First-principles data

Task: estimate the r2SCAN ΔSCF on r2SCAN+rVV10 geometries result for a surface Si atom (bonded to H, O and 2 Si; 1.4 Å below the adsorbate-free surface's top heavy atom; one of 2 alike) beside reacted GeCl4 (split into Cl3Ge (on Si) and Cl (on Si)) on Si(100)-(2×1), with one OH and one H on each dimer, and every OH on the same side of the row (coverage 0.85 per nm²) (remark: its lab check passed, but had no case like this; the surface is metastable, as it has a lower form; includes a rearrangement of the slab; other products may be lower).
Answer: core-level Si 2p3/2 binding energy (from the vacuum level of the adsorbate-free surface, calibrated to one measured line) 104.74 eV, core-level Si 2p3/2 binding-energy shift (relative to the substrate's own line) 1.17 eV, initial-state part of the Si 2p3/2 shift (relative to the substrate's own line) 0.50 eV and final-state (screening) part of the Si 2p3/2 shift (relative to the substrate's own line) 0.67 eV

Task: estimate the DD-PBE0 on HSE06 geometries result for a Cl dopant on a C site complexed with a Ga dopant on a Si site in 4H-SiC (4H polytype, charge -1, spin 1/2, on the hexagonal site of C and the hexagonal site of Si, about C1 symmetry).
Answer: net spin on all the C atoms 0.32 electrons, net spin on all the Cl atoms 0.02 electrons, net spin on all the Ga atoms 0.00 electrons and net spin on all the Si atoms 0.66 electrons

Q: What does r2SCAN+rVV10 give for acetic acid on clean Re(0001) (coverage 0.95 per nm², intact) (remark: at best metastable, as a reacted form is lower in r2SCAN+rVV10)?
A: The net Bader charge on the adsorbate is -0.08 e and the work function change on adsorption is -0.97 eV.

Task: estimate the rev-vdW-DF2 result for an ordered monolayer of the thiol C10H5F17S (R-SH → RS* + ½ H2, R = 1H,1H,2H,2H-perfluorodecyl) on clean Pd(111) single-crystal surface (3.81 molecules per nm², 1 per cell) (remark: this kind of calculation missed its lab check; r2SCAN+rVV10's magnetism here may be an artefact; such changes were mostly too negative).
Answer: change in work function on coating 0.10 eV

Task: estimate the HSE06 hybrid DFT result for Al on Si's site next to B on Si's site in HfSiO4 (space group I41/amd) (in its lowest form at each charge) (remark: the pair may not be bound; not checked against measurements).
Answer: lowest principal value of the elastic dipole (positive if it expands the crystal) (charge -2, Fermi level at the valence band top) -1.7 eV, middle principal value of the elastic dipole (positive if it expands the crystal) (charge -2, Fermi level at the valence band top) -1.5 eV and highest principal value of the elastic dipole (positive if it expands the crystal) (charge -2, Fermi level at the valence band top) 1.5 eV

Task: estimate the r2SCAN meta-GGA result for F on O's site next to a vacancy of O in alpha-quartz GeO2 (space group P3121) (charge +1) (remark: such values missed their lab check).
Answer: initial-state Ge 2p binding-energy shift from the perfect crystal (one atom 1.2 Å from the defect's centre) 1.37 eV, initial-state O 1s binding-energy shift from the perfect crystal (one atom 1.8 Å from the defect's centre) 0.82 eV, initial-state O 1s binding-energy shift from the perfect crystal (one atom 2.1 Å from the defect's centre) 0.71 eV, initial-state Ge 2p binding-energy shift from the perfect crystal (one atom 2.7 Å from the defect's centre) 1.06 eV, initial-state O 1s binding-energy shift from the perfect crystal (one atom 3.1 Å from the defect's centre) 0.60 eV and initial-state O 1s binding-energy shift from the perfect crystal (one atom 3.2 Å from the defect's centre) 2.16 eV

Q: What does r2SCAN meta-GGA give for Ru in place of Si at the WSi₂(110) (tetragonal) / TiN(111) (Ti-terminated) coincidence interface (one solute atom per 0.71 nm², matched at 4:9 surface cells, rotated by 0.2°, TiN strained by 1.2% and 0.4%) (remark: this method missed its lab check; an idealized interface, with no sites tried inside the TiN; the conductor would break within itself first)?
A: The Rice-Wang change in the work of separation per solute atom (negative if embrittling) (solute on the WSi2 fracture surface) is -1.00 eV and the change in the work of separation per area (solute on the WSi2 fracture surface) is -0.23 J/m².

Q: What does optB86b-vdW on r2SCAN geometries give for Pd migration by the vacancy mechanism in MoC (space group P-6m2) (on Mo's site, paired with a vacancy of Mo) (remark: the same calculation in r2SCAN missed its lab check)?
A: The activation energy of diffusion at a fixed vacancy concentration is 2.57 eV.

Task: estimate the HISS result for oxygen vacancy in amorphous In–Hf–O (In:Hf = 5:1) (remark: a learned potential made the glass; leaves out levels buried in the valence band; some of its traps are shallow in r2SCAN, and may ionise in a larger cell).
Answer: standard deviation over sites of the filled Kohn-Sham defect level (charge 0) 0.56 eV

Q: What does r2SCAN+rVV10 give for the band of the bend of OH bonded to Si (mixed with the bend of OH bonded to Ga; the lower in wavenumber of 2 such; 2 modes per cell) at the reacting site before the step Ga-O-H* + HfCl4 → Ga-O-HfCl3* + HCl (earlier: GaMe3 binds at O-H and loses Me as CH4, then H2O replaces the grafted group's Me with OH, releasing CH4 (twice)) on (101) surface of α-cristobalite SiO₂ with 4.9 Q³ silanols/nm² (1.6 nm² cell)?
A: The share of the named motion in the band is 50 %.

Task: estimate the one-shot HSE06 on r2SCAN+rVV10 orbitals and geometries result for a free-standing ZrO₂ slab (parent phase: polar orthorhombic Pca21, orientation: (001), cation layers: 3) (polar axis c, bare) (remark: not checked against measurements).
Answer: energy of the crystal that it was cut from relative to the bulk monoclinic (P21/c) phase 62.4 meV per cation

Q: What does GGA-PBEsol give for Ti diffusion along the Σ5 (210)[001] symmetric tilt grain boundary in fcc Al (remark: the same calculation in r2SCAN missed its lab check)?
A: The segregation energy from its most stable site in bulk Al (negative if bound) is -0.12 eV.

Q: What does LDA on r2SCAN+rVV10 geometries give for a substrate-free TiO₂ film (tetragonal rutile, P42/mnm) with (110) orientation and 6 layers of cations (2×1 cell, bare, doped with 2 Lu for Ti and 1 O vacancy per 38 Å² cell, dopants in the second cation layer) (remark: not checked against measurements)?
A: The solution energy (taking up bixbyite Lu2O3 and giving off rutile TiO2) is 0.762 eV per Lu and the change on doping in the vacuum-level step (face near the dopants minus far face) is 0.31 eV.

Task: estimate the r2SCAN ΔSCF on r2SCAN+rVV10 geometries result for a C atom (bonded to H and 2 C; one of 4 alike) of intact adsorbed benzotriazole on clean (-111) face of HfO₂ in the monoclinic phase (coverage 0.76 per nm²) (remark: not checked against measurements; at best metastable, as a reacted form is lower; less sure, as electrons probably drifted into a level that the hole pulls down).
Answer: core-level C 1s binding-energy shift (relative to C bonded to H and 2 C in gaseous benzotriazole, a mean over 4 such atoms) 0.26 eV and final-state (screening) part of the C 1s shift (relative to C bonded to H and 2 C in gaseous benzotriazole, a mean over 4 such atoms) -1.15 eV

Task: estimate the HSE06-D3(BJ)//r2SCAN+rVV10 result for the reaction LaCl3* + NH3(g) → LaCl3(NH3)* at a top La atom (originally bonded to 6 O) on La₂O₃(0001) (hexagonal, bare surface) (1.20 nm² cell) (remark: not checked against measurements; a state may be metastable; the last uptake includes an O atom's return to its site).
Answer: reaction energy of the ligand's uptake -0.44 eV

Task: estimate the r2SCAN-D4//ωB97X-D3(BJ) result for the product complex of the gas-phase ligand exchange Sc(N(CH3)2)3 + AlCl3 → Sc(N(CH3)2)2Cl + Al(N(CH3)2)Cl2 (singlet) (remark: not checked against measurements).
Answer: enthalpy at 298 K relative to the separated reactants -343.8 kJ/mol

Task: estimate the r2SCAN+rVV10 result for HfCp(NMe2)3 adsorbed on hydroxylated bixbyite In2O3(111), with 3.4 bridging OH per nm² (coverage 0.56 per nm², intact) (remark: a bond of the surface opens).
Answer: largest change in C-N bond length on adsorption 0.028 Å

Task: estimate the rev-vdW-DF2 result for the NH₃ adsorbate on the Mo(321) slab with a pre-existing adlayer of 2.4 Cp rings/nm² (1.67 nm² cell) (remark: the layer has a lower arrangement that the search missed).
Answer: shortest bond from adsorbate N to surface Mo 2.31 Å and longest N-H bond length within the adsorbate 1.03 Å

Q: What does ωB97M-V/SMD//B3LYP-D4 give for H₂PO₄⁻ attack on a Si(OSiH₃)(OH)F-OSiH₃ cluster representing SiO₂ with Si–O bond rupture in aqueous medium (3 further explicit waters, etchant at 1 mol/L, associative path) (remark: this method missed its lab check)?
A: The electronic energy of the reactant complex relative to the separated reactants is -65.9 kJ/mol, the electronic energy of the first transition state relative to the separated reactants (Si-O forms) is -51.1 kJ/mol, the electronic energy of the intermediate relative to the separated reactants (adduct) is -56.3 kJ/mol, the electronic energy of the second transition state relative to the separated reactants (Si-O breaks and H transfer) is -23.8 kJ/mol and the electronic energy of the product complex relative to the separated reactants is -43.4 kJ/mol.

Q: What does r2SCAN+rVV10//rev-vdW-DF2 give for the reaction CoCp2* → Co(cyclo[CCHCHCHCH])(Cp)* + H* on Co/Si-terminated CoSi(100) precovered with 2.6 N(CH3)2 per nm² (1.56 nm² cell) (remark: the same calculation in rev-vdW-DF2 missed its lab check on clean surfaces' barriers; any barrier to entering the layer is left out; the slab's lower magnetic state isn't used)?
A: The energy of the transition state relative to the gas-phase reactant is -0.72 eV.

Q: What does HISS + one-dimensional multiphonon theory with HSE06 coupling give for a Ge dopant on an Al site in α-Al₂O₃ (net spin 0 μB at charge -1 and 1 μB at charge -2) (remark: one charge is never the lowest (negative U); other routes probably dominate; such values missed their lab check badly, and real capture can be far faster)?
A: The direct multiphonon capture cross-section at 300 K (electron capture at charge -1) is 1.5e-21 cm².

Task: estimate the rev-vdW-DF2//r2SCAN+rVV10 result for the reaction N-H* + SiCl4 → N-SiCl3* + HCl (first ligand exchange) on TiN(111) where the next N layer is entirely NH (0.93 nm² cell) (remark: not checked against measurements).
Answer: adsorption energy before reaction (negative if bound) -0.35 eV, reaction energy (from the separated reactants to the separated products) -0.53 eV, reaction energy (from the separated reactants to the separated products, at the best site found) -0.62 eV, reaction energy (from the separated reactants to the adsorbed products, before desorption) -0.82 eV and desorption energy of the gaseous product 0.29 eV

Task: estimate the rev-vdW-DF2 result for ring cleavage of surface-bound cyclo[CCHCH(O)CHCH] to give the open-chain species CHCCHCHCHO* on Pt(111).
Answer: C-C distance in the transition state (breaking bond) 2.31 Å, magnitude of the transition state's imaginary frequency (rigid slab) 321 cm-1, net Bader charge on the adsorbate in the transition state -0.19 e and zero-point correction to the forward barrier -0.10 eV

Task: estimate the r2SCAN meta-GGA result for an O vacancy with added S near the interface of HfO2 on Si(001) (0.3 Å into the amorphous HfO2 from interface 1, the upper (001) face of Si against HfO2) (remark: one site in one model; a lower structure may be missing; includes a wider rearrangement of the stack; not checked against measurements).
Answer: binding energy (positive if bound) relative to a free S atom (charge +2 before and after) 6.19 eV

Task: estimate the r2SCAN+rVV10 on rescaled r2SCAN geometries result for a P interstitial in AlMo₃ (space group #223) (most stable site, P next to 3 Mo and 2 Al, host Mo displaced off the lattice sites, P taken from PH3 with release of H2) (remark: not checked against measurements).
Answer: solution energy (without zero-point energy) 4.23 eV and solution energy (with zero-point energy from r2SCAN) 4.06 eV

Task: estimate the r2SCAN meta-GGA result for a Ga atom (bonded to 4 O at 1.82 to 1.89 Å) (the lower in coupling of 2 such) in amorphous indium gallium zinc oxide with an atomic ratio of In:Ga:Zn = 2:3:1 (defect-free, quenched sample 7) (remark: such values missed their lab check; a learned potential made the glass).
Answer: quadrupole coupling C_Q of ⁷¹Ga 15.4 MHz and field-gradient asymmetry η 0.73

Q: What does LAK on r2SCAN geometries give for an O atom (bonded to 3 In and 1 Zn; 3.36 Å from the defect) at interstitial H (charge +1; as a hydroxyl; nearest metals Zn at 2.5 Å, In at 2.6 Å, In at 2.6 Å, Zn at 2.7 Å and In at 2.8 Å) in amorphous In-Zn-O with In:Zn = 2:1 (remark: such values missed their lab check; a learned potential made the glass)?
A: The quadrupole coupling C_Q of ¹⁷O is -1.60 MHz.

Task: estimate the GGA-PBEsol result for the band of the symmetric C-H stretch of CH3 bonded to Si (2 modes per cell) at the reacting site before the step O-H* + O-SiMe2(NMe2)* → (O)2SiMe2* + HNMe2 (earlier: SiMe2(NMe2)2 binds at O-H and loses NMe2 as HNMe2) on amorphous InGaZnO4 with 6.9 OH per nm² (1.2 nm² cell) (remark: not checked against measurements; one small patch, and a learned potential made the glass).
Answer: infrared intensity (per cell, field normal to the surface) 2.4 km/mol

Task: estimate the optB88-vdW//rev-vdW-DF2 result for the reaction Ni(CH2CHCH2)2* → Ni(CH2CHCH2)(CH2CHCH)* + H* on Al/Ni-terminated NiAl(110) precovered with 2.1 CH2CHCH2 per nm² (0.94 nm² cell) (remark: the same calculation in rev-vdW-DF2 missed its lab check on clean surfaces' barriers; any barrier to entering the layer is left out).
Answer: energy of the transition state relative to the gas-phase reactant -0.17 eV

Q: What does HSE06 hybrid DFT give for a Si dopant on a B site complexed with a Si dopant on a B site in h-BN (at the measured lattice, charge +1, spin 1/2, about C1 symmetry, nucleus: N with 2 B at 1.43 to 1.44 Å and 1 Si at 1.70 Å, 1.7 Å from the atom with the most spin)?
A: The net p spin on the atom (in its PAW sphere) is 0.036 electrons.

Task: estimate the rev-vdW-DF2 result for SiH₃N(CH₃)₂ on MnP-type RhSi(011) (axes b < a < c), Si termination, precovered with 7.6 Cl per nm² (1.58 nm² cell) (remark: the layer rearranges into a higher form than its reference, and a lower one may exist).
Answer: shortest bond from adsorbate N to surface Si 1.93 Å, shortest bond from adsorbate Si to surface Rh 2.44 Å, shortest bond from adsorbate Si to surface Si 2.90 Å, shortest bond from adsorbate H to surface Rh 1.69 Å, C-N bond length within the adsorbate 1.50 Å and N-Si bond length within the adsorbate 1.89 Å

Q: What does LAK on r2SCAN geometries give for an O atom (bonded to 2 In and 1 Ga; 2.73 Å from the defect) at interstitial H (charge +1; as a hydroxyl; nearest metals Zn at 2.3 Å, Ga at 2.4 Å, In at 2.6 Å, Ga at 3.0 Å and In at 3.0 Å) in amorphous indium gallium zinc oxide with an atomic ratio of In:Ga:Zn = 3:2:1 (remark: such values missed their lab check; a learned potential made the glass)?
A: The quadrupole coupling C_Q of ¹⁷O is -3.50 MHz.